With optB88-vdW, we obtain for a (10-10) film of La3RhNi2Sn3 (about 13 Å thick (on the ordered crystal's own axes), with Y for the outermost La) a work function of 3.42 eV.
Calculations on the (10-10) surface of YIrBi (space group P-62m) (6.6 Å film) with r2SCAN+SOC yield a work function of 3.19 eV.
Calculations on the (010) surface of Ta2NiGe (space group P21/m) (3.6 Å film) with r²SCAN yield a work function of 4.17 eV.
With SG4, we obtain for a film with its surfaces parallel to the (110) planes of MgHfZrAg (about 9 Å thick, with Au for the outermost Ag) a work function of 3.71 eV.
With TM, we obtain for a (0001)-oriented Ir₂Rh surface (space group #164) (19.8 Å film) a work function of 5.52 eV.
Calculations on a (101̄0)-oriented Au₅Cu surface (space group #189) (8.5 Å film) with HSEsol yield a work function of 5.01 eV.
Calculations on a film with its surfaces parallel to the (111) planes of Rh₃Ga (about 13 Å thick, with Al for the outermost Ga) with r²SCAN yield a work function of 4.93 eV.
With BEEF-vdW, we obtain for a (112̄0)-oriented CoCuSnBi surface (space group #156) (6.1 Å film) a work function of 4.48 eV.
With PBEsol, we obtain for the (110) surface of Mg8La (space group I4/mmm) (6.8 Å film) a work function of 3.45 eV.
Calculations on the (100) surface of CaAu4Cd2 (space group I4/mmm) (7.1 Å film) with PBEsol yield a work function of 4.48 eV.
Calculations on the (100) surface of Pt4Pd3Sb (space group I4/mmm) (7.9 Å film) with HSE06 yield a work function of 5.12 eV.
Calculations on a (100)-oriented LaScTiIr₂ surface (space group #119) (6.4 Å film) with optB86b-vdW yield a work function of 3.73 eV.
With r²SCAN, we obtain for a (11-20) film of Ni2Ga2Al (about 8 Å thick (on the ordered crystal's own axes), with In for the outermost Al) a work function of 4.61 eV.
With PBEsol, we obtain for a film with its surfaces parallel to the (100) planes of Ca₂CuFeO₃S (about 8 Å thick, with Al for the outermost Fe) a work function of 3.72 eV.
With EV93, we obtain for a film with its surfaces parallel to the (112̄0) planes of Ta₃TiC₄ (about 8 Å thick ({110} on the underlying cubic axes), with W for the outermost Ta) a work function of 3.88 eV.
Calculations on a (110) film of Hf5RuRh4 (about 9 Å thick, with Ni for the outermost Rh) with HISS yield a work function of 3.88 eV.
Calculations on a (110)-oriented MoPt₂Ag surface (space group #123) (3.9 Å film) with PBEsol yield a work function of 5.07 eV.
With r²SCAN, we obtain for a film with its surfaces parallel to the (100) planes of YPd₂Au₈ (about 7 Å thick (on the ordered crystal's own axes), with Cu for the outermost Au) a work function of 4.61 eV.
With r²SCAN, we obtain for a (100)-oriented PdAgF₄ surface (space group #12) (10.7 Å film) a work function of 6.52 eV.
With PBEsol, we obtain for the (101) surface of Ba4CuZn (space group P4/mmm) (11.5 Å film) a work function of 2.46 eV.
With HSE12s, we obtain for a film with its surfaces parallel to the (0001) planes of Pt₂Cu (about 13 Å thick, with Au for the outermost Pt) (remark: doubtful) a work function of 4.91 eV.
Calculations on a (100)-oriented FeCoPt surface (space group #107) (6.7 Å film) with r²SCAN yield a work function of 4.40 eV.
Calculations on a (110)-oriented Fe₅Pt₃PdNi surface (space group #99) (5.6 Å film) with HSE06 yield a work function of 4.68 eV.
With HSE06, we obtain for a (110)-oriented HfPdCu surface (space group #107) (9.5 Å film) a work function of 4.30 eV.
Calculations on a (101)-oriented Y₃CuZn₂ surface (space group #123) (13.2 Å film) with r²SCAN yield a work function of 3.52 eV.
Calculations on a (110)-oriented CuAuSn surface (space group #216) (8.6 Å film) with HSE06 (remark: doubtful) yield a work function of 4.48 eV.
Calculations on a (001)-oriented WSTe surface (space group #216) (10.2 Å film) with r2SCAN+SOC yield a work function of 4.72 eV.
Calculations on the (10-10) surface of Pd2AgZn6 (space group P-62m) (6.4 Å film) with vdW-DF-C09 yield a work function of 4.12 eV.
With r²SCAN, we obtain for a (110)-oriented Pt₃AuZn₂ surface (space group #123) (4.0 Å film) a work function of 5.18 eV.
With PBEsol, we obtain for a (100) film of Zr2ZnAl (about 11 Å thick ({110} on the underlying tetragonal axes), with In for the outermost Al) a work function of 3.92 eV.
Calculations on a (001) film of ScIrAl2 (about 14 Å thick (on the ordered crystal's own axes), with Si for the outermost Al) with r²SCAN yield a work function of 4.63 eV.
With r²SCAN, we obtain for a film with its surfaces parallel to the (110) planes of PdAl₂ (about 15 Å thick, with Si for the outermost Al) a work function of 4.89 eV.